First-principles data

According to r²SCAN+U, MnCoYBaO5 in Cm, monoclinic has a logarithmic volume derivative of the magnetic moment of 0.27 and a bulk modulus B of 134 GPa.

According to r²SCAN+rVV10, PdBaCl6 in C2/c, monoclinic has a minimum palladium–chlorine bond distance d_min of 2.33 Å and a minimum barium–chlorine bond distance d_min of 3.16 Å.

In experiments on In0.25Ga0.75Sb (alloy, F-43m), the band gap is 0.5 eV (polycrystal, 300 K, electrical and optical). At the HSE06 level, ordered In0.25Ga0.75Sb in P-43m, cubic shows a computed energy gap of 0.53 eV.

According to r2SCAN, RuErCa2O6 in P21/c, monoclinic (remark: 4f levels left out) has a computed direct band gap of 1.38 eV.

At the r²SCAN+rVV10 level, V3NbO10 in P-4m2, tetragonal shows an in-plane (ab) hole effective mass of 2.2 m_0 and a m_h* (∥ c) of 3.2 m_0.

At the r2SCAN level, GaNi14V in P4/mmm, tetragonal shows a principal component of the electric field gradient at the vanadium site of -1.16 ×10²¹ V/m², an EFG asymmetry (V) of 0.00, a modulus of the vanadium nuclear quadrupole coupling e²Qq/h of 1.45 MHz, a highest-frequency V NQR line of 0.312 MHz and a principal component of the electric field gradient at the gallium site of -0.02 ×10²¹ V/m².

At the r²SCAN+rVV10 shifted to the HSE06 gap level, LiNaCsP in R3m, rhombohedral shows a refractive index in the long-wavelength limit of 2.50, an optical dielectric constant of 6.24, a RI at 589 nm of 3.03, a long-wavelength birefringence of 0.114, a 589 nm birefringence of 0.373 and a lowest photon energy with direct absorption coefficient α_dir ≥ 1 μm⁻¹ of 0.81 eV.

According to r2SCAN, BiAu10Sr in Pmmm, orthorhombic has a reflectivity for light of wavelength 450 nm of 46 %, a reflectivity for light of wavelength 550 nm of 57 %, a reflectivity for light of wavelength 633 nm of 64 % and a reflectivity for light of wavelength 650 nm of 65 %.

At the r2SCAN level, Ti4GaAl5 in P4/m shows a reflectivity for light of wavelength 450 nm of 49 %, a reflectivity for light of wavelength 550 nm of 51 %, a reflectivity for light of wavelength 633 nm of 52 % and a reflectivity for light of wavelength 650 nm of 53 %.

At the r²SCAN+U shifted to the HSE06 gap level, delafossite CuFeO2 in R-3m shows a computed absorption threshold measured from the band-gap energy of 0.20 eV, a lowest photon energy with direct absorption coefficient α_dir ≥ 10 μm⁻¹ of 2.08 eV, a direct-transition absorption coefficient α(589 nm) of 17 per μm and a photovoltaic efficiency limit of a 0.5 μm film from direct optical transitions of 21.6 %.

According to r2SCAN, Cu2PbTeO6 in P1, triclinic has a formation enthalpy of -0.94 eV atom⁻¹.

According to r2SCAN, ZnNiY2Si2 in Pmm2, orthorhombic has a computed energy gap of 0.00 eV.

According to HSE06, Cu5O(PO4)3 in P21/m has a computed single-spin-channel band gap of 3.37 eV.

At the r²SCAN shifted to the HSE06 gap level, ReRb2Cs3O6 in C2/m, monoclinic shows a real part of the refractive index at 589 nm with the electric field 4° off the a axis of 2.02, a real part of the refractive index for E ∥ b at 589 nm of 2.03 and a refractive index at 589 nm for light polarized nearly perpendicular to the ab plane of 2.09.

According to r2SCAN, Al2FeLa6 in P-62m, hexagonal has a number of electrons in occupied 3p states per Al atom of 2.2 and an occupied Al 3p band centre relative to E_F of -1.00 eV.

At the HSE06 level, Ca3In2Sn3 in Cmcm shows a computed energy gap of 0.00 eV.